DFT results

Task: estimate the LAK result for Ac3Si (space group P63/mmc).
Answer: electronic density of states near the Fermi level (within about 0.2 eV) 0.851 states/eV per atom